Simulation summary

[r2SCAN] Si, boron-arsenic pair (B_Si–As_Si), charge 0, C3v symmetry, atom: the defect's B, with 3 Si and 1 As as neighbours: Einstein frequency along the stiffest axis (all other atoms fixed) = 573 cm-1, single-atom vibrational frequency along the axis of intermediate stiffness with all other atoms frozen = 568 cm-1, single-atom vibrational frequency in the softest direction with all other atoms frozen = 475 cm-1
[r2SCAN] m-HfO₂, silicon-carbon pair (Si_Hf–C_O), charge +2, at a 3-fold site of O, C1 symmetry, atom: the defect's C, with 2 O, 1 Si and 1 Hf as neighbours: Einstein frequency along the stiffest axis (all other atoms fixed) = 904 cm-1, single-atom vibrational frequency along the axis of intermediate stiffness with all other atoms frozen = 714 cm-1, single-atom vibrational frequency in the softest direction with all other atoms frozen = 601 cm-1
[r2SCAN] 4H-SiC, oxygen-beryllium pair (Oᵢ–Be_Si), 4H polytype, charge -2, Cs symmetry, atom: the defect's Be, with 1 O and 3 C as neighbours: Einstein frequency along the stiffest axis (all other atoms fixed) = 819 cm-1, single-atom vibrational frequency along the axis of intermediate stiffness with all other atoms frozen = 567 cm-1, single-atom vibrational frequency in the softest direction with all other atoms frozen = 554 cm-1
[r2SCAN] β-Si3N4 (P63/m), Mg on Si's site next to Mg on Si's site, charge -2, C1 symmetry, atom: the defect's Mg, with 4 N as neighbours (remark: the defect has a further local mode, which wasn't calculated; further local modes may be missing): Einstein frequency along the stiffest axis (all other atoms fixed) = 528 cm-1, single-atom vibrational frequency along the axis of intermediate stiffness with all other atoms frozen = 455 cm-1, single-atom vibrational frequency in the softest direction with all other atoms frozen = 359 cm-1
[r2SCAN] ZnO, carbon incorporated on the oxygen sublattice (C_O), charge -1, Cs symmetry, atom: the defect's C, with 4 Zn as neighbours: Einstein frequency along the stiffest axis (all other atoms fixed) = 589 cm-1, single-atom vibrational frequency along the axis of intermediate stiffness with all other atoms frozen = 566 cm-1, single-atom vibrational frequency in the softest direction with all other atoms frozen = 542 cm-1
[PBEsol at r2SCAN's lattice] alpha-quartz SiO₂ (#154), sodium-carbon pair (Naᵢ–C_O), charge -1, C1 symmetry, atom: the defect's C, with 3 Si as neighbours: Einstein frequency along the stiffest axis (all other atoms fixed) = 1026 cm-1
[r2SCAN] Si2N2O (Cmc21), N on O's site next to interstitial H, charge 0, Cs symmetry, atom: the defect's N, with 1 H and 2 Si as neighbours: Einstein frequency along the stiffest axis (all other atoms fixed) = 1036 cm-1, single-atom vibrational frequency along the axis of intermediate stiffness with all other atoms frozen = 984 cm-1, single-atom vibrational frequency in the softest direction with all other atoms frozen = 313 cm-1
[RPBE at r2SCAN's lattice] cubic diamond (C), substitutional nitrogen (N_C), charge 0, C3v symmetry, atom: the defect's N, with 3 C as neighbours: Einstein frequency along the stiffest axis (all other atoms fixed) = 939 cm-1
[r2SCAN] m-ZrO₂, niobium-carbon pair (Nb_Zr–C_O), charge -1, at a 4-fold site of O, C1 symmetry, atom: the defect's C, with 1 Nb, 3 Zr and 3 O as neighbours: Einstein frequency along the stiffest axis (all other atoms fixed) = 827 cm-1, single-atom vibrational frequency along the axis of intermediate stiffness with all other atoms frozen = 598 cm-1, single-atom vibrational frequency in the softest direction with all other atoms frozen = 551 cm-1